| compound | symmetry | theory | result |
|---|---|---|---|
| cubic perovskite LaAlO$_3$ | - | DFT-r2SCAN | strain at the best match to Si(001) that keeps its symmetry 1.7 %; smallest cell that fits Si(001) within 2% 15 Å²; strain at the best simple match to Si(001) that keeps its symmetry 1.7 %; strain at the best simple match to Si(001) 1.7 % |
| MnFe$_6$PtN$_2$ | #139 | DFT-r2SCAN | strain at the best match to Si(001) that keeps its symmetry 0.7 %; smallest cell that fits Si(001) within 2% 15 Å²; strain at the best simple match to Si(001) that keeps its symmetry 0.7 %; strain at the best simple match to Si(001) 0.7 % |
| CsSrP | #129 | DFT-r2SCAN | strain at the best match to Si(001) that keeps its symmetry 1.3 %; smallest cell that fits Si(001) within 2% 30 Å²; strain at the best simple match to Si(001) 1.3 % |
| Ca$_9$Sb$_4$As$_2$O$_2$ | #87 | r2SCAN+rVV10 | strain at the best match to Si(001) that keeps its symmetry 0.9 %; smallest cell that fits Si(001) within 2% 59 Å²; strain at the best simple match to Si(001) 0.9 % |